MgZn2O3 (space group R3), neutral O vacancy (site 1 of 4), 24-atom cell, from the pure elements by PBE+D3(BJ) (remark: doubtful: it includes the strain energy of another functional's geometry) -> defect formation energy 4.10 eV
As4 I3 P3 (space group Cm, no. 8), free-standing 2D crystal, 1 layer thick by DFT-LDA (remark: doubtful: it includes the strain energy of another functional's geometry) -> formation energy per atom 0.17 eV per atom
Na3PN2O6 (space group Imm2) by HSE06 hybrid DFT -> calculated band-gap energy 4.13 eV
Al3 As1 P2 (space group I-4m2, no. 119), (1 0 0) slab, film thickness 7.9 Å by DFT (PBE) -> VBM depth below vacuum 5.56 eV
ordered TiW<sub>0.5</sub>Mo<sub>0.5</sub>Si<sub>2</sub> (space group Pmm2, no. 25), Sb<sub>Si</sub> (next to 2 Mo, 6 Si, 3 Ti and 1 W), 6.25% Sb doping by DFT (PBEsol) -> density of states within about 0.4 eV of the Fermi energy 0.510 states/eV per atom
Ga1 O3 Y1 (space group R-3c, no. 167) by revPBE -> atomic volume 11.7 Å^3/atom
rock-salt scandium(III) nitride, (1 1 0) slab, film thickness 12.8 Å by DFT (PBEsol) -> VBM depth below vacuum 3.37 eV
ordered In<sub>0.75</sub>Ga<sub>0.25</sub>P<sub>0.75</sub>As<sub>0.25</sub> (space group P1, no. 1) by r2SCAN meta-GGA -> calculated band-gap energy 0.87 eV
ordered Zn<sub>0.5</sub>Cd<sub>0.5</sub>S (space group P-4m2, no. 115) by Stillinger-Weber (force field) -> atomic volume 22.2 Å^3/atom
ordered GaSe<sub>0.625</sub>Te<sub>0.25</sub>S<sub>0.125</sub>, free-standing 2D crystal by MS2 -> calculated band-gap energy 2.17 eV
Ge1 Si2 (space group P3m1, no. 156) by HSE06@PBE -> calculated band-gap energy 1.10 eV
As1 In4 N1 P2 (space group R3m, no. 160) by DFT (PBE) -> atomic volume 24.4 Å^3/atom